Simulation summary

B-substituted InSb (F-43m, 3.12% B occupancy on the In site, 4.5×10²⁰ cm⁻³), neutral dopants periodically arranged on sites of -43m symmetry, undoped lattice constants from r2SCAN+rVV10
functional: r2SCAN
remark: not checked against measurements
average first-shell distance around boron: 2.385 Å
B off-center displacement: 0.00 Å
⟨d<sub>NN</sub>⟩ of the replaced atom in the pure host: 2.824 Å